DFT results

crystal, space group, case, method, energy relative to the R3m ordering with 0% unlike pairs [meV/atom]
CdHg2Zn2Se5, R3m, R3m order with 12% unlike pairs, r2SCAN, -0.542